Calculated properties

Compound & Space group & Method & Heat of formation [eV/atom] \\
\hline
ordered NbAs$_{0.4}$P$_{0.6}$ & P$\bar{6}$m2 & GGA-PBEsol & -0.96 \\